Calculated properties

Formula	System	Theory	Remark	Initial-state oxygen 1s core-electron binding energy minus its mean value in the film without defects [eV]	O 1s BE shift (initial state only, same atom, defective minus pristine) [eV]
a-InGaZnO4 obtained at a quenching rate of 270 K ps⁻¹	O atom (bonded to 1 In and 3 Zn; 3.84 Å from the defect) at interstitial H (charge +1; as a hydroxyl; nearest metals Zn at 2.2 Å, Ga at 2.4 Å, Zn at 2.6 Å, Zn at 2.7 Å and In at 2.7 Å)	r2SCAN	not checked against measurements; a learned potential made the glass; without the cell's charged background, about 0.2 eV higher per unit of positive charge; with the core hole its sign may differ	0.40	0.24